Relaxed structures from a DFT study of a free-standing 2.25 nm thick (010) film of TiSi2 (Cmcm); 16 atomic layers, both faces Si-terminated and cut 1.99 Å above the next Ti layer

They can include metastable forms, forms that only their symmetry keeps from distorting, and reference structures, such as a clean host or a free molecule. Many lattices were held, and may come from another functional.

A film (14 Si and 6 Ti atoms), relaxed in PBEsol:
20
Lattice="3.5282 0 0 0 3.5661 0 0 0 35.3" pbc="T T F"
Si 1.764 2.675 7.51
Si 0 0.892 7.606
Ti 0 2.675 9.645
Si 1.764 0.892 10.054
Si 1.764 2.675 11.723
Ti 0 0.892 12.346
Si 1.764 0.892 14.309
Si 0 2.675 14.295
Ti 1.764 2.675 16.289
Si 0 0.892 16.846
Si 0 2.675 18.454
Ti 1.764 0.892 19.011
Si 0 0.892 21.005
Si 1.764 2.675 20.991
Ti 0 2.675 22.954
Si 1.764 0.892 23.577
Si 1.764 2.675 25.246
Ti 0 0.892 25.655
Si 0 2.675 27.694
Si 1.764 0.892 27.79

A film (14 Si and 6 Ti atoms), relaxed in r2SCAN:
20
Lattice="3.5282 0 0 0 3.5661 0 0 0 35.3" pbc="T T F"
Si 1.764 2.675 7.402
Si 0 0.892 7.476
Ti 0 2.675 9.547
Si 1.764 0.892 9.996
Si 1.764 2.675 11.635
Ti 0 0.892 12.297
Si 1.764 0.892 14.274
Si 0 2.675 14.263
Ti 1.764 2.675 16.267
Si 0 0.892 16.86
Si 0 2.675 18.44
Ti 1.764 0.892 19.033
Si 0 0.892 21.037
Si 1.764 2.675 21.026
Ti 0 2.675 23.003
Si 1.764 0.892 23.665
Si 1.764 2.675 25.304
Ti 0 0.892 25.753
Si 0 2.675 27.824
Si 1.764 0.892 27.898
